formula & symmetry & system & method & theoretical E$_g$ [eV] \\
\hline
pyrochlore Cd$_2$O$_7$Ru$_2$ & - & - & PBE & 0.0 \\
PtSn$_4$Te$_{10}$ & P$\bar{3}$m1 & - & PBEsol & 0.0 \\
Cu$_2$InO$_4$Sc & P$\bar{3}$m1 & (0001) biaxial strain, ε = +1% & PBEsol & 0.7 \\
MgLaTiO4 & I4mm & - & PBEsol & 0.0 \\